Simulation summary

r²SCAN run on Ba3NpTi2O9 (space group P-3m1) finished: net magnetic moment = 0.00 μB/atom
r²SCAN run on SnTiZr2O8 (space group P2) finished: electrons per atom (filled shells, Zr 4d) = 1.7, band centre from the valence band top (filled shells, Zr 4d) = -3.00 eV, electrons per atom (filled shells, Ti 3d) = 1.9, band centre from the valence band top (filled shells, Ti 3d) = -2.81 eV, electrons per atom (filled shells, Sn 5s) = 0.6, band centre from the valence band top (filled shells, Sn 5s) = -6.19 eV
r²SCAN run on AgPd5Y3 (space group P63/mcm) finished: electrons per atom (filled shells, Y 4d) = 1.9, band centre from the Fermi level (filled shells, Y 4d) = -2.79 eV, electrons per atom (filled shells, Pd 4d) = 9.3, band centre from the Fermi level (filled shells, Pd 4d) = -3.17 eV, electrons per atom (filled shells, Ag 4d) = 9.8, band centre from the Fermi level (filled shells, Ag 4d) = -4.91 eV
r²SCAN+rVV10 run on C14H18N12NiO8 (space group P-1) finished: net magnetic moment = 0.04 μB/atom